Computed values

We ran DFT-HSE06 on BaP3 (space group C2/m) (biaxially strained by +3% in the (100) plane) and found that its calculated band-gap energy is 1.1 eV.
We ran DFT-r2SCAN on Si2CGe (space group P3m1) (biaxially strained by +1.6% in the (0001) plane) and found that its calculated band-gap energy is 0.0 eV.
We ran DFT-HSE06 on InB3N4 (space group Cm) and found that its calculated band-gap energy is 1.9 eV.
We ran DFT (LDA) on Ti2TaN3 (space group I4/mmm) and found that its calculated band-gap energy is 0.0 eV.